| crystal | case | theory | remark | result |
|---|---|---|---|---|
| RhCl(PF₃)₂* → Rh(PF₃)₂* + Cl* on Rh(111) precovered with 10.2 Si/nm² | 1.57 nm² surface supercell | r2SCAN+rVV10//rev-vdW-DF2 | the same calculation in rev-vdW-DF2 missed its lab check on clean surfaces' barriers; an adsorbed state may be short-lived; it may split as it lands; no saddle, as the path falls straight to the products; the slab's lower magnetic state isn't used | energy of the highest point on the proposed path relative to the adsorbed reactant 0.16 eV |
| Al(C₂H₅)₂(CH₃)* → Al(C₂H₅)₂* + CH₃* on Al-terminated Al₃Ta(110) | - | optB88-vdW//rev-vdW-DF2 | the same calculation in rev-vdW-DF2 missed its lab check; no saddle, as the path falls straight to the products; the top lies below the separated reactants or products | energy of the highest point on the proposed path relative to the adsorbed reactant 0.04 eV; highest energy on the proposed pathway, relative to the vapour-phase reactant -1.27 eV |
| reaction Ru(CH3NC(CH3)NCH2)(Me-amd)* → Ru(Me-amd)* + CH3NC(CH3)NCH2* on Ru/Si-terminated CsCl-type RuSi(110) | Me-amd: N,N'-dimethylacetamidinate | optB88-vdW//rev-vdW-DF2 | the same calculation in rev-vdW-DF2 missed its lab check; no saddle, and the path may rise further | energy of the highest point on the proposed path relative to the adsorbed reactant 0.83 eV |
| Al(CH₃CH(CH₂)CH₃)(CH₃)* → Al(CH₃CH(CH₂)CH₃)* + CH₃* on the Al-terminated Al₃Ti(110) surface | - | rev-vdW-DF2 | this method missed its lab check; no saddle, as the path falls straight to the products | energy of the highest point on the proposed path relative to the adsorbed reactant 0.05 eV |
| the reaction IrCp(CO)* → Ir(CO)* + (Cp)* on Ir(211) | - | RPBE//rev-vdW-DF2 | no saddle, as the path falls straight to the products | energy of the highest point on the proposed path relative to the adsorbed reactant 0.34 eV |
| loss of iodine from SiI₂N(C(CH₃)(NCH₃))(CH₃)* to form SiIN(C(CH₃)(NCH₃))(CH₃)* and I* on the Si-terminated (111) facet of NiSi₂ | - | r2SCAN+rVV10//rev-vdW-DF2 | the same calculation in rev-vdW-DF2 missed its lab check; no saddle was found on the path | energy of the highest point on the proposed path relative to the adsorbed reactant 0.00 eV |
| bond scission in adsorbed AlH₃(N(CH₃)₃) yielding the adsorbates AlH₃ and N(CH₃)₃ on the Ni(111) facet | - | RPBE//rev-vdW-DF2 | it probably has a faster way to split; no saddle, and the path may rise further; the top lies below the separated reactants or products | energy of the highest point on the proposed path relative to the adsorbed reactant 1.00 eV; highest energy on the proposed pathway, relative to the vapour-phase reactant -0.75 eV |
| H-transfer step from adsorbed SiHF₃ to the Ru(0001) surface, SiHF₃* → SiF₃* + H* | - | RPBE//rev-vdW-DF2 | it probably has a faster way to split; no saddle was found on the path; the reactant is unbound in this method, so this means little; the top lies below the separated reactants or products | energy of the highest point on the proposed path relative to the adsorbed reactant -0.12 eV |
| splitting of surface-bound SiBrCl₃ into surface-bound SiCl₃ and one bromine adatom on the silicon/titanium-terminated (131) face of C54 TiSi₂ (a-axis shortest, c-axis longest) | - | rev-vdW-DF2 | this method missed its lab check; no saddle was found on the path | energy of the highest point on the proposed path relative to the adsorbed reactant 0.01 eV; highest energy on the proposed pathway, relative to the vapour-phase reactant -0.92 eV |
| *SiHCl₃ → *SiCl₃ + *H on the Co/Si-terminated CoSi₂(110) facet | - | RPBE//rev-vdW-DF2 | it probably has a faster way to split; no saddle was found on the path; the reactant is unbound in this method, so this means little; the top lies below the separated reactants or products | energy of the highest point on the proposed path relative to the adsorbed reactant -0.11 eV |
| the reaction Co(PF2)(PF3)2* → Co(PF3)2* + PF2* on Al/Co-terminated CoAl(110) | - | rev-vdW-DF2 | this method missed its lab check; the program warned about an electronic state; no saddle, as the path falls straight to the products | energy of the highest point on the proposed path relative to the adsorbed reactant 0.52 eV |
| W(CO)₄(a) → W(CO)₃(a) + CO(a) at the Si-terminated WSi₂(112) surface, tetragonal polymorph | - | RPBE//rev-vdW-DF2 | no saddle, as the path falls straight to the products | energy of the highest point on the proposed path relative to the adsorbed reactant 0.05 eV |
| reaction Al(EtCp)I* → Al(EtCp)* + I* on Al/Ni-terminated NiAl(110) | - | r2SCAN+rVV10//rev-vdW-DF2 | the same calculation in rev-vdW-DF2 missed its lab check; no saddle was found on the path | energy of the highest point on the proposed path relative to the adsorbed reactant 0.00 eV |
| dissociation of adsorbed SiIN(C(CH₃)(NCH(CH₃)₂))(CH(CH₃)₂) into adsorbed iPr-amd and adsorbed SiI on Co/Si-terminated CoSi(100) | iPr-amd: N,N'-diisopropylacetamidinate | rev-vdW-DF2 | this method missed its lab check; no saddle, as the path falls straight to the products | energy of the highest point on the proposed path relative to the adsorbed reactant 0.08 eV |
| reaction Al(CH₃CH(CH₂)CH₃)F₂* → AlF₂* + CH₃CH(CH₂)CH₃* on Al/Ir-terminated IrAl(110) | - | r2SCAN+rVV10//rev-vdW-DF2 | the same calculation in rev-vdW-DF2 missed its lab check; an earlier saddle may be higher; no saddle was found on the path | energy of the highest point on the proposed path relative to the adsorbed reactant 0.17 eV; highest energy on the proposed pathway, relative to the vapour-phase reactant -2.32 eV |
| reaction cyclo[CH(SiI2)CHCHCHCH]* → cyclo[CH(SiI)CHCHCHCH]* + I* on Si-terminated hexagonal MoSi2(10-11) | - | optB88-vdW//rev-vdW-DF2 | the same calculation in rev-vdW-DF2 missed its lab check; the surface itself rearranges; no saddle, as the path falls straight to the products | energy of the highest point on the proposed path relative to the adsorbed reactant 0.47 eV |
| bond scission in adsorbed MoO(N(CH₃)₂) yielding the adsorbates MoO and N(CH₃)₂ on the Mo(110) facet | - | RPBE//rev-vdW-DF2 | no saddle, as the path falls straight to the products | energy of the highest point on the proposed path relative to the adsorbed reactant 0.67 eV |
| H-transfer step from adsorbed AlH₂F to the W(110) surface, AlH₂F* → AlHF* + H* | - | optB88-vdW//rev-vdW-DF2 | the same calculation in rev-vdW-DF2 missed its lab check; no saddle, as the path falls straight to the products | energy of the highest point on the proposed path relative to the adsorbed reactant 0.04 eV; highest energy on the proposed pathway, relative to the vapour-phase reactant -3.13 eV |
| reaction RuO4* → RuO3* + O* on Al-terminated RuAl(100) precovered with 2.8 CH3CH(CH2)CH3 per nm² | 1.07 nm² surface supercell | rev-vdW-DF2 | this method missed its lab check on clean surfaces' barriers; the surface itself rearranges; the layer rearranges into a higher form than its reference, and a lower one may exist; the barrier may be too high, as the path starts above the reactants' lowest state; no saddle, and the path may rise further | energy of the highest point on the proposed path relative to the adsorbed reactant 0.69 eV |
| reaction Ta(N(CH3)2)4(NH)* → Ta(N(CH3)2)4* + NH* on N-terminated ε-TaN(10-11) | - | r2SCAN+rVV10//rev-vdW-DF2 | the same calculation in rev-vdW-DF2 missed its lab check; no saddle was found on the path | energy of the highest point on the proposed path relative to the adsorbed reactant 0.52 eV |
| Ti(CH₃)Cl₂* → Ti(CH₃)Cl* + Cl* step on the Al-terminated γ-TiAl(110) slab | - | RPBE//rev-vdW-DF2 | may include the slab's own magnetism; no saddle was found on the path | energy of the highest point on the proposed path relative to the adsorbed reactant 0.33 eV |
| O-transfer step from adsorbed CH₃N(CH₂)CH₂O to the Cu(111) surface, CH₃N(CH₂)CH₂O* → CH₃N(CH₂)CH₂* + O* | - | r2SCAN+rVV10//rev-vdW-DF2 | the same calculation in rev-vdW-DF2 missed its lab check; no saddle was found on the path | energy of the highest point on the proposed path relative to the adsorbed reactant 0.64 eV |
| Rh(PF₃)₄ dissociation into Rh(PF₃)₃ and PF₃ on the Si-terminated (011) surface of MnP-type RhSi (lattice axes b < a < c) | - | optB88-vdW//rev-vdW-DF2 | the same calculation in rev-vdW-DF2 missed its lab check; no saddle, as the path falls straight to the products | energy of the highest point on the proposed path relative to the adsorbed reactant 0.08 eV |
| cleavage of adsorbed cyclo[CH(SiCl₂)CHCHCHCH] into adsorbed cyclopentadienyl and adsorbed SiCl₂ on the Si-terminated TaSi₂(101̄2) surface | - | r2SCAN+rVV10//rev-vdW-DF2 | the same calculation in rev-vdW-DF2 missed its lab check; no saddle was found on the path | energy of the highest point on the proposed path relative to the adsorbed reactant 0.99 eV |